Simulation summary

| compound | method | remark | result |
|---|---|---|---|
| Pt(110) on Pd₄Se(100), lattice match 3 | r²SCAN+rVV10 | - | work per unit area to separate the interface into two free surfaces 3.51 J/m^2; shortest nearest-neighbor distance across the interface 2.64 Å; work function difference (Pt minus Pd₄Se) 0.409 eV |
| RuAl(100) on AlGa₃N₄(010) [wurtzite (11-20)] | r²SCAN+rVV10 | this method failed a lab check: work of separation | work per unit area to separate the interface into two free surfaces 3.28 J/m^2 |
| 1L phosphorene/Zr(0001) interface | r²SCAN+rVV10 with HSE06 band edges | the sheet didn't stay whole; this method failed a lab check: a barrier's change between two contacts, against spectra | Ec − EF at the interface 0.849 eV; EF − Ev at the interface 0.668 eV |
| Pm-3m HfIr3(110) on I4mm Pb2ZrTiO6(110) [perovskite (100)] | r²SCAN+rVV10 | this method failed a lab check: work of separation | work per unit area to separate the interface into two free surfaces 2.53 J/m^2 |
| BaSi₂O₅(100) on Cu₂HgSiSe₄(010) | r²SCAN+rVV10 | - | work per unit area to separate the interface into two free surfaces 0.223 J/m^2; shortest nearest-neighbor distance across the interface 3.25 Å; interface dipole potential -0.170 eV |
| YbHg(100) on cubic TaN(100) | r²SCAN+rVV10 | - | work per unit area to separate the interface into two free surfaces 2.08 J/m^2; shortest nearest-neighbor distance across the interface 2.34 Å; work function difference (YbHg minus TaN) 0.102 eV |
| MnTe(101̄0) on BaH₂(001) | r²SCAN+rVV10 | - | work per unit area to separate the interface into two free surfaces 0.924 J/m^2; shortest nearest-neighbor distance across the interface 2.00 Å; interface dipole potential 2.19 eV |
| NdHg(111) deposited on ZnV₂O₆(101̄) | r²SCAN+rVV10 with HSE06 band edges | this method failed a lab check: a barrier's change between two metals on one substrate; 4f levels left out | Ec − EF at the interface 0.470 eV; EF − Ev at the interface 3.11 eV |
| Nb₂GaC(101̄0) on PtO₂(010) | r²SCAN+rVV10 | this method failed a lab check: work of separation | work per unit area to separate the interface into two free surfaces 4.18 J/m^2 |
| RaF₂(111) on SnSb₂Te₄(0001) | r²SCAN+rVV10 | - | work per unit area to separate the interface into two free surfaces 0.304 J/m^2; shortest nearest-neighbor distance across the interface 3.53 Å; interface dipole potential 0.0617 eV |
| Cmcm SnSe(010) on P42/mnm SnO2(110), fit 3 | r²SCAN+rVV10 with HSE06 band edges | - | valence band offset Ev(SnSe) − Ev(SnO₂) 3.28 eV; conduction band offset Ec(SnSe) − Ec(SnO₂) 0.921 eV |
| β-Al0.25In0.25Ga1.5O3/β-AlIn0.5Ga0.5O3 on β-Ga2O3(010) | a dielectric-dependent hybrid + SOC | - | conduction band offset Ec(β-AlIn₀.₅Ga₀.₅O₃) − Ec(β-Al₀.₂₅In₀.₂₅Ga₁.₅O₃) 0.0440 eV; theoretical energy gap of β-Al₀.₂₅In₀.₂₅Ga₁.₅O₃ 5.02 eV; theoretical energy gap of β-AlIn₀.₅Ga₀.₅O₃ 5.14 eV |